Computed values

single Ni adatom on 1 ML pseudomorphic Ni/Cu(100)
functional: r2SCAN+rVV10
remark: not checked against measurements; the added element's arrangement is assumed
adatom migration barrier for hopping in the most favourable direction: 0.833 eV
surface exchange barrier: 0.633 eV